Q: What does r2SCAN give for a Ru dopant on a Zr site in monoclinic zirconium(IV) oxide (P2_1/c)?
A: The r_min(Ru–O), charge state q = -4 is 2.04 Å and the Ru dopant offset from the lattice site at q = -4 is 0.55 Å.